Compound & Space group & Method & Result \\
\hline
SrPd2P4 & Fddd & r²SCAN & ε2 at 0.5 eV excluding the intraband (Drude) term 27; ε2 at 0.75 eV excluding the intraband (Drude) term 19; ε2 at 1 eV excluding the intraband (Drude) term 19; ε2 at 1.25 eV excluding the intraband (Drude) term 14; ε2 at 1.5 eV excluding the intraband (Drude) term 12; ε2 at 2 eV excluding the intraband (Drude) term 11 \\
NbV3W2 & Cmmm & r²SCAN & ε2 at 0.5 eV excluding the intraband (Drude) term 60; ε2 at 0.75 eV excluding the intraband (Drude) term 23; ε2 at 1 eV excluding the intraband (Drude) term 19; ε2 at 1.25 eV excluding the intraband (Drude) term 22; ε2 at 1.5 eV excluding the intraband (Drude) term 21; ε2 at 2 eV excluding the intraband (Drude) term 26 \\
ordered Pd3Ga0.75Al0.25 & P4/mmm & r²SCAN & ε2 at 0.5 eV excluding the intraband (Drude) term 42; ε2 at 0.75 eV excluding the intraband (Drude) term 28; ε2 at 1 eV excluding the intraband (Drude) term 23; ε2 at 1.25 eV excluding the intraband (Drude) term 26; ε2 at 1.5 eV excluding the intraband (Drude) term 24; ε2 at 2 eV excluding the intraband (Drude) term 32 \\
Y8CN3S3 & R-3m & r²SCAN & ε2 at 3 eV excluding the intraband (Drude) term 2.7; ε2 at 5 eV excluding the intraband (Drude) term 4.6 \\